r2SCAN with HSE06 band edges run on Dy2OS2 (Pnma, #62), S_{O}, under the most favorable growth conditions for the defect (remark: further charges may be stable) finished: E_form at the VBM (q = +2) = -0.29 eV
r2SCAN+rVV10 with HSE06 band edges run on P63/mmc Ti2AlN(0001) on P-4m2 InGaSb2(100) [zincblende (110)] (remark: this method failed a lab check: a barrier's change between two metals on one substrate) finished: Schottky barrier height for electrons = -0.19 eV, Schottky barrier height for holes = 0.28 eV